Mg3 N4 W1 (No. 31), substitutional aluminum on the magnesium site (AlMg), 4b site (0.25, 0.33, 0.5) | DFT-HSE06 (remark: further charges may be stable) | transition level above valence band (+1/0): 4.13 eV | transition level below conduction band (+1/0): 0.69 eV | transition level above valence band (0/-1): 4.78 eV | transition level below conduction band (0/-1): 0.04 eV